First-principles data

Crystal & Space group & System & Method & Remark & Result \\
\hline
orthorhombic intermetallic RuCoAl (001) surface & #63 & 6.4 Å slab & DFT (PBEsol) & - & mean nearest-neighbour distance 2.436 Å; height difference between the highest and lowest nuclei in the film 4.723 Å; closest atom–atom distance 2.336 Å \\
hcp Cd (0001) surface & - & 7.9 Å slab & DFT-LDA & doubtful: the k-mesh, or the interpolation on it, may be too coarse & mean density of states in a window of roughly ±0.2 eV centred on E_F 0.315 states/eV per atom \\
rhombohedral indium gallium sulfide (InGaS2) & #160 & sheet, layer number N = 1 & PBE+D3(BJ) & - & mean nearest-neighbour distance 2.444 Å; vertical distance between the top and bottom atoms 4.950 Å; unit cell dimension a 3.720 Å \\
baddeleyite-type TiO2 & P21/c & (001) surface, 7.5 Å film & DFT (PBE) & - & mean nearest-neighbour distance 1.834 Å; height difference between the highest and lowest nuclei in the film 6.868 Å; closest atom–atom distance 1.782 Å \\